- NbW2CN2 in Cm, monoclinic, (001) biaxial strain, ε = +1.5%: PBEsol largest W–ligand distance in the first coordination shell 2.237 angstrom, relative change in the (001) interplanar spacing -0.977 %
- WO2F2 (tungsten dioxydifluoride) in Pmc2_1, orthorhombic, (100) biaxial strain, ε = +1%: rev-vdW-DF2 (remark: doubtful) largest W–ligand distance in the first coordination shell 2.157 angstrom
- WTiO4 in Cmmm, orthorhombic, +1% uniaxial strain parallel to [001]: PBEsol largest W–ligand distance in the first coordination shell 2.017 angstrom, strain averaged over the two transverse directions -0.315 %
- V2W2CN3 in Pmm2, orthorhombic: PBEsol largest W–ligand distance in the first coordination shell 2.164 angstrom
- TaW3Si8 in Pmmm, orthorhombic, (001) biaxial strain, ε = +2%: PBE largest W–ligand distance in the first coordination shell 2.679 angstrom, relative change in the (001) interplanar spacing -0.701 %
- ordered W0.6Mo0.4 in C2/m, monoclinic, (001) biaxial strain, ε = -1.6%: r2SCAN largest W–ligand distance in the first coordination shell 2.743 angstrom, relative change in the (001) interplanar spacing 1.260 %
- W2Ag in Fmmm, orthorhombic, +1.5% uniaxial strain parallel to [100]: PBE largest W–ligand distance in the first coordination shell 3.253 angstrom, strain averaged over the two transverse directions -0.657 %
- ordered WSe1.5S0.5 in Cm, monoclinic, (001) biaxial strain, ε = +2.4%: r²SCAN+D3(BJ) largest W–ligand distance in the first coordination shell 2.551 angstrom, relative change in the (001) interplanar spacing -1.330 %